{"compound": "amorphous InGaZnO_x (In/Ga/Zn molar ratio 5/1/6)", "system": "O atom (of a hydroxyl; neighbours Zn at 2.06 Å (which has 4 O), Zn at 2.11 Å (4 O), In at 2.25 Å (6 O); H at 1.001 Å; 1.0 Å from the defect) at interstitial H (charge +1; as a hydroxyl; nearest metals Zn at 2.4 Å, Zn at 2.5 Å, In at 2.5 Å, Zn at 2.5 Å and Ga at 2.6 Å), broadening = 1 eV, energy calibrated to expt. ZnO peak", "method": "LAK with a full core hole on r²SCAN geometries", "remark": "such values missed their lab check; a learned potential made the glass", "E_onset (O K-edge, σ = 0.25 Mb) [eV]": 533.49, "centroid energy of the O K-edge absorption spectrum between 528 and 548 eV [eV]": 539.39, "1st peak energy in O K-XANES (of 2 peaks) [eV]": 535.3, "energy position of oxygen K-edge XANES peak 2 of 2 [eV]": 539.1}
{"compound": "3C-SiC", "space_group": "F-43m, No. 216", "system": "nitrogen substituting for carbon paired with a vacancy on the silicon sublattice, 3C polytype, charge 0, spin 3/2, about C3v symmetry, nucleus: Si with 4 C at 1.84 to 1.90 Å, 1.84 Å from the atom with the most spin, mean of 3 alike", "method": "hybrid DFT (HSE06)", "remark": "a state with opposed spins is lower; not HSE06's ground state; the isotropic part lacks core polarization", "²⁹Si HFC Axx (principal value of smallest magnitude) [MHz]": 10.8, "²⁹Si hyperfine parameter A2 (principal values ordered by magnitude) [MHz]": 11.0, "largest-magnitude principal value of the ²⁹Si hyperfine tensor [MHz]": 11.4}
{"compound": "gas-phase dissociative ionization e⁻ + AuMe(NH3) → AuMe + NH3⁺ + 2 e⁻", "method": "r²SCAN-D4//ωB97X-D3(BJ)", "remark": "not checked against measurements", "0 K thermochemical limit for the reaction [eV]": 11.20}
{"compound": "single gas-phase pair of neutral Br and Tl atoms", "system": "energies in the center-of-mass system, classical scattering by the repulsive branch of the lowest state identified", "method": "scalar-relativistic r²SCAN", "remark": "not checked against measurements", "diffusion cross-section Q⁽¹⁾ at E = 100 eV [Å²]": 5.22, "diffusion cross-section Q⁽¹⁾ at E = 300 eV [Å²]": 3.37, "diffusion cross-section Q⁽¹⁾ at E = 1000 eV [Å²]": 1.93, "diffusion cross-section Q⁽¹⁾ at E = 3000 eV [Å²]": 1.05}
{"compound": "quartz (SiO2)", "space_group": "P3_221, No. 154", "system": "vacancy on the oxygen sublattice, charge -1, spin 1/2, about C1 symmetry, nucleus: Si with 3 O at 1.67 to 1.70 Å and 1 Si at 2.43 Å, with the most spin", "method": "DD-PBE0 on HSE06 geometries", "remark": "a lower, rearranged state exists; the isotropic part lacks core polarization", "²⁹Si Fermi contact term [MHz]": -675, "²⁹Si anisotropic hyperfine parameter b (with A∥ = a + 2b) [MHz]": -33.0}
{"compound": "ZnInGaO4", "space_group": "R3m, No. 160", "system": "platinum substituting for indium, ordered approximant, net defect charge +1 e, 1×10²⁶ defects/m³, e-ph scattering omitted", "method": "r²SCAN + T-matrix and Boltzmann transport", "remark": "this method missed its lab check on dopants that give free carriers; the defect's scattering is probably a little low; the real, disordered material conducts heat much less well", "average phonon-defect scattering rate at 0.5 THz due to force-constant changes only [ns⁻¹]": 0.0069, "average phonon-defect scattering rate at 1 THz due to force-constant changes only [ns⁻¹]": 0.10, "average phonon-defect scattering rate at 1.5 THz due to force-constant changes only [ns⁻¹]": 0.60, "average phonon-defect scattering rate at 2 THz due to force-constant changes only [ns⁻¹]": 2.8, "average phonon-defect scattering rate at 3 THz due to force-constant changes only [ns⁻¹]": 38, "average phonon-defect scattering rate at 4 THz due to force-constant changes only [ns⁻¹]": 42}
{"compound": "the aqueous oxidation of the Ge-Ge bond of Ge(GeH3)(OH)2-GeH3 (a cluster model of germanium) by Cl2", "system": "3 further explicit waters, etchant at 1 mol/L, one-step oxidation", "method": "PBE0-D3(BJ)/SMD//B3LYP-D4", "remark": "this method missed its lab check; ωB97M-V's barriers for Ge and SiGe are far above those from measured etch rates", "Δ‡G at 25 °C (greatest increase from the reactants or any preceding local minimum) [kJ mol⁻¹]": 59.2, "log₁₀(k_TST/s⁻¹) per bond (25 °C, [etchant] = 1 M)": 2.4}
{"compound": "uncovered monoclinic HfO2 (-111)", "system": "etch step CHF3(g) → CF2 (near the surface, with no covalent bond to it) + F (on 1 Hf) + H (on 1 O) (CHF3 breaking its C-F bond), 1.31 nm² slab cell", "method": "r²SCAN+rVV10", "zero-point correction to the activation barrier from the adsorbed state [eV]": -0.18, "zero-point energy correction to the transition-state energy, relative to the separated reactants [eV]": -0.15, "zero-point energy change upon adsorption prior to reaction [eV]": 0.03, "zero-point correction to ΔEr, infinitely separated reactants to product [eV]": -0.09}
{"compound": "gaseous Rh(Me-amd)(cod)⁻", "system": "anion of: (1,5-cyclooctadiene)(N,N'-dimethylacetamidinato)rhodium", "method": "ωB97M-V//ωB97X-D3(BJ)", "remark": "the ion is at best metastable", "ground-state multiplicity": 2}
{"compound": "gas-phase dissociation SnH2(OMe)2 → SnH2(OMe) + OCH3", "method": "CCSD(T)//ωB97X-D3(BJ)", "remark": "not checked against measurements", "bond dissociation energy at 0 K [eV]": 3.47}
{"compound": "an extra Cu atom in amorphous W4N", "system": "relaxed from the largest voids, mean over sites", "method": "PBEsol on r²SCAN geometries", "remark": "the same calculation in r2SCAN missed its lab check; a learned potential made the glass; the glass settled further at some sites; single hops understate the barrier to diffusion", "energy barrier of the most facile single hop [eV]": 1.59, "saddle-point solution energy of the lowest-barrier hop vs. bulk Cu [eV]": 2.68}
{"compound": "wurtzite InN", "space_group": "P6_3mc, No. 186", "system": "oxygen substituting for nitrogen, μ_O = -3.1 eV and μ_N = -0.2 eV, referenced to the elements", "method": "r²SCAN with HSE06 band edges", "remark": "an unsure finite-size correction; not checked against measurements", "energy of formation for net charge +1 with the electron chemical potential at the VBM [eV]": -1.34, "formation energy ΔEf with the Fermi level at the center of the bandgap [eV]": -1.00}
{"compound": "first intermediate in the aqueous cleavage of the Si-C bond of SiF3-CH3 (a cluster model of a low-k organosilicate) by HF", "system": "6 further explicit waters, etchant at 1 mol/L, associative path; at this point: adduct", "method": "ωB97M-V/SMD//B3LYP-D4", "WBI of the Si–C bond to the leaving group": 0.80, "charge of the central Si in Knizia's intrinsic atomic orbital scheme [e]": 1.94, "leaving-carbon IAO charge [e]": -0.94}
{"compound": "Ru", "space_group": "Fm-3m, No. 225", "system": "tensile loading in the [111] direction, uniaxial stress state", "method": "RPBE", "remark": "not checked against measurements; in r2SCAN an instability sets in before the peak", "engineering strain at the peak of the tensile stress–strain curve [%]": 20}
{"compound": "the aqueous cleavage of the Si-N bond of Si(OH)3-NH2 (a cluster model of silicon nitride) by acid hydrolysis with H3O⁺", "system": "1 further explicit water, etchant at 1 mol/L, associative path", "method": "r²SCAN-D4/SMD//B3LYP-D4", "remark": "this method missed its lab check; the change with temperature is unreliable; with so few waters the separated reactants lie too high, so the etchant seems too reactive; ωB97M-V's Si-N barriers are far below those from measured etch rates", "log₁₀(k_TST/s⁻¹) per bond (80 °C, [etchant] = 1 M)": 7.6, "log₁₀(k_TST/s⁻¹) per bond (160 °C, [etchant] = 1 M)": 8.7}
{"compound": "Li2IrIn", "space_group": "F-43m", "method": "r²SCAN + SOC", "remark": "not checked against measurements", "total EPC strength λ": 0.281, "transport lambda from the Eliashberg transport spectral function, 2∫α²_trF(ω)/ω dω": 0.279, "Allen-Dynes logarithmic average phonon frequency [meV]": 11.6}
{"compound": "gas-phase reaction FeCpI(CO)2 → FeI(CO)2 + Cp", "method": "PBE0-D3(BJ)", "d_min(Fe-C) to the leaving ligand in the reactant [Å]": 2.068, "longest Fe–C distance to the leaving group in the reactant [Å]": 2.110, "summed Wiberg-Mayer bond order to the departing ligand": 1.37, "Bader fragment charge of the leaving ligand before dissociation [e]": -0.13, "electronic bond dissociation energy without fragment relaxation [kJ mol⁻¹]": 425}
{"compound": "gas-phase ion-pair process e⁻ + Ru(O2CH)3 → Ru(O2CH)2⁺ + O2CH⁻ + e⁻", "method": "PBE0-D3(BJ)//ωB97X-D3(BJ)", "remark": "not checked against measurements", "0 K thermochemical limit for the reaction [eV]": 8.32}
{"compound": "solid In2(C7H10F6NO2)2(Me)4 (C7H10F6NO2 has SMILES COCCNCC([O-])(C(F)(F)F)C(F)(F)F)", "system": "molecular crystal, space group P21/c, Z = 2 in the primitive cell", "method": "r²SCAN-D4//rev-vdW-DF2", "remark": "the same calculation in rev-vdW-DF2 missed its lab check on differences between like compounds; melting and decomposition are ignored; this method overstates metal-organics' vapor pressures, on average over tenfold", "common logarithm of the equilibrium vapor pressure in Pa at 25 °C": -3.7, "common logarithm of the equilibrium vapor pressure in Pa at 100 °C": 0.6, "common logarithm of the equilibrium vapor pressure in Pa at 150 °C": 2.6, "common logarithm of the equilibrium vapor pressure in Pa at 200 °C": 4.2, "solid–vapour equilibrium temperature at 1 Torr [K]": 410}
{"compound": "clean (001)-oriented C54 TiSi2 surface", "system": "Cl atom (bonded to Ti of the surface) of reacted SiHCl3 (split into Cl2HSi (on Si and Ti) and Cl (on Ti)), coverage = 0.64/nm2", "method": "r²SCAN on r²SCAN+rVV10 geometries", "remark": "the thin slab distorts; the surface is metastable, as it has a lower form; other products may be lower", "Bader charge on Cl in the ground state [e]": -0.66, "Bader charge on core-ionised Cl, counting the hole's positive charge [e]": -0.03, "Bader electrons gained by the adsorbate upon core-hole creation (overestimates the charge transfer)": 0.45}
{"compound": "amorphous SiOₓ with x = 1.75 (modelled as Si40O70)", "system": "one H2O molecule, at one cell's lowest site, centred 2.84 Å from the nearest atom of the undisturbed glass, closest contact H to O 2.13 Å, at rest", "method": "r²SCAN+rVV10", "remark": "the glass is a bond-switching model", "atoms-in-molecules (AIM) net molecular charge [e]": 0.01, "largest bond distance within the molecule [Å]": 0.971, "max. glass-atom displacement [Å]": 0.11, "glass deformation energy E_def [eV]": 0.08}
{"compound": "clean W(110)", "system": "Mo atom (in Cl2MoO; bonded to O and 2 Cl, and to 2 W of the surface) of the adsorbed product of the step MoO2Cl2 → MoOCl2* + O*, coverage = 0.88/nm2", "method": "r²SCAN+rVV10", "remark": "the product may have lower forms", "Mo–O bond length [Å]": 1.92, "length of the shortest molybdenum–chlorine bond [Å]": 2.52, "max. Mo-Cl bond distance [Å]": 2.69, "shortest adsorbate–surface Mo–W distance [Å]": 2.45, "longest Mo–W(surf) bond length [Å]": 2.50, "height above the topmost non-hydrogen atom of the adsorbate-free surface [Å]": 2.0}
{"compound": "dissociative electron ionisation of an isolated CrO molecule into Cr⁺, neutral O and 2 outgoing electrons", "method": "r²SCAN-D4//ωB97X-D3(BJ)", "remark": "not checked against measurements", "0 K thermochemical limit for the reaction [eV]": 12.04}
{"compound": "cubic AlP", "system": "silicon substituting for aluminum, +1 charge state, 1 × 10²⁰ defects per cm³, excluding phonon scattering by free carriers", "method": "r²SCAN + T-matrix and Boltzmann transport", "remark": "this method missed its lab check on dopants that give free carriers; the defect's scattering is probably a little low", "lattice thermal conductivity κL at 200 K [W/(m K)]": 148, "lattice thermal conductivity κL at 400 K [W/(m K)]": 64.2, "lattice thermal conductivity κL at 600 K [W/(m K)]": 40.5}